DFT results

Calculations on the (10-10) face of wurtzite HgTe (12.0 Å thick) with DFT (PBE) (remark: doubtful: it includes the strain energy of another functional's geometry) yield an E_surf of 0.1 J/m2. Calculations on the (100) face of HfSi2 (Fddd) (6.3 Å thick) with DFT (PBE) (remark: doubtful: it includes the strain energy of another functional's geometry) yield an E_surf of 2.0 J/m2. With PBE+D3(BJ), we obtain for the (100) face of MgO3Zn2 (C2/m) (8.9 Å thick) (remark: doubtful: it includes the strain energy of another functional's geometry) an E_surf of 2.2 J/m2. Calculations on the (100) face of MgPb (Pmma) (10.7 Å thick) with EAM (force field) yield an E_surf of 0.4 J/m2. With DFT (LDA), we obtain for the (001) face of PdSn4 (Ccce) (9.8 Å thick) an E_surf of 0.9 J/m2. With DFT (r2SCAN), we obtain for the (100) face of Al2CoNi (Pmma) (4.0 Å thick) (remark: doubtful: it includes the strain energy of another functional's geometry) an E_surf of 2.1 J/m2. Calculations on the (110) face of B2 TiZn (Pm-3m) (10.9 Å thick) with revTPSS (remark: doubtful: it includes the strain energy of another functional's geometry) yield an E_surf of 2.2 J/m2. Calculations on the (001) face of scheelite-type LuO4V (I41/a) (11.0 Å thick) with DFT (PBEsol) yield an E_surf of 0.8 J/m2.